First-principles data

Q: What does DFT (r2SCAN) give for LaCeAg2O2Te2 [P4mm]?
A: The electron mass (in the ab plane) is 5.1 m_e.

Q: What does r2SCAN+rVV10 give for Mo2Te3Se [P3m1, no. 156]?
A: The electron mass (in the ab plane) is 0.58 m_e and the electron mass (along c) is 11 m_e.

Q: What does r2SCAN+rVV10 give for K2CrP2S7 [C2/m, no. 12]?
A: The electron mass (at 3° from a) is 5.3 m_e and the electron mass (along b) is 9.6 m_e.

Q: What does r2SCAN+rVV10 give for CPO-27-Ni (C8H2Ni2O6)?
A: The electron mass (along c) is 36 m_e.

Q: What does DFT (r2SCAN) give for LaPaSi2O8 [I-4m2]?
A: The electron mass (along c) is 7.7 m_e.

Task: estimate the r2SCAN+rVV10 result for Na3P3O9·6H2O [P-1, no. 2].
Answer: electron mass (at 21° from [110]) 0.56 m_e, electron mass (at 18° from [1−11]) 0.57 m_e and electron mass (at 22° from [1−1−1]) 0.59 m_e

Task: estimate the r2SCAN+U result for CaMnTeO6 [P-31c].
Answer: electron mass (in the ab plane) 14 m_e

Q: What does DFT (r2SCAN) give for monazite-type PuPO4?
A: The electron mass (at 5° from c) is 24 m_e and the electron mass (along b) is 40 m_e.

Q: What does r2SCAN+rVV10 give for C17H13F4NOS [P-1, no. 2]?
A: The electron mass (at 11° from [1−10]) is 7.1 m_e and the electron mass (at 15° from [110]) is 9.5 m_e.

Task: estimate the DFT (r2SCAN) result for TaNbO4 [I41md].
Answer: electron mass (in the ab plane) 1.3 m_e and electron mass (along c) 2.2 m_e

Q: What does r2SCAN+U+rVV10 give for O1-CoO2?
A: The electron mass (in the ab plane) is 2.9 m_e.

Task: estimate the r2SCAN+rVV10 result for NaCu2ZrCl8 [P-1, no. 2].
Answer: electron mass (at 7° from [111]) 3.7 m_e, electron mass (at 16° from b) 4.4 m_e and electron mass (at 18° from [10−1]) 12 m_e

Task: estimate the r2SCAN+U+rVV10 result for Rb2KVCl6 [C2/m, no. 12].
Answer: electron mass (along b) 8.0 m_e and electron mass (at 8° from a) 13 m_e

Task: estimate the r2SCAN+rVV10 result for C13H15CuN3O5 [Pc, no. 7].
Answer: electron mass (at 3° from [101]) 25 m_e

Task: estimate the r2SCAN+rVV10 result for C6H18F4O2P2Si [P2_1/c, no. 14].
Answer: electron mass (at 9° from c) 0.58 m_e, electron mass (along b) 0.60 m_e and electron mass (at 9° from the normal to the bc plane) 0.78 m_e

Task: estimate the r2SCAN+U+rVV10 result for NaYMnBr6 [P-31c, no. 163].
Answer: electron mass (in the ab plane) 1.6 m_e

Task: estimate the r2SCAN+U result for CrSbO5 [C2/c, no. 15].
Answer: electron mass (along b) 3.0 m_e, electron mass (at 8° from a) 4.0 m_e and electron mass (at 8° from the normal to the ab plane) 9.0 m_e

Q: What does DFT (r2SCAN) give for Cs2Pa(BO3)2 [R-3m]?
A: The electron mass (in the ab plane) is 2.0 m_e and the electron mass (along c) is 2.9 m_e.

Q: What does r2SCAN+rVV10 give for C32H16Cl2GeN8 [P-1, no. 2]?
A: The electron mass (at 20° from b) is 1.4 m_e, the electron mass (at 19° from the normal to the ab plane) is 2.7 m_e and the electron mass (at 6° from the normal to the bc plane) is 16 m_e.

Q: What does DFT (r2SCAN) give for TiAs2O7 [P21/c]?
A: The electron mass (at 3° from a) is 1.6 m_e, the electron mass (along b) is 6.9 m_e and the electron mass (at 3° from the normal to the ab plane) is 7.2 m_e.

Q: What does DFT (r2SCAN) give for Li4RuTcO6 [C2, no. 5]?
A: The electron mass (at 13° from a) is 11 m_e, the electron mass (along b) is 21 m_e and the electron mass (at 13° from the normal to the ab plane) is 29 m_e.

Q: What does DFT (r2SCAN) give for LaAlO3 [P-1, no. 2]?
A: The electron mass (at 9° from a) is 0.55 m_e, the electron mass (at 4° from the normal to the ab plane) is 0.60 m_e and the electron mass (at 8° from b) is 0.66 m_e.

Q: What does r2SCAN+rVV10 give for TlGeCl2F [P21/m]?
A: The electron mass (along b) is 0.37 m_e, the electron mass (at 7° from c) is 0.71 m_e and the electron mass (at 7° from the normal to the bc plane) is 2.2 m_e.

Q: What does DFT (r2SCAN) give for CaNbO4 [P-1]?
A: The electron mass (at 13° from c) is 1.8 m_e, the electron mass (at 26° from the normal to the bc plane) is 2.6 m_e and the electron mass (at 30° from the normal to the ac plane) is 7.8 m_e.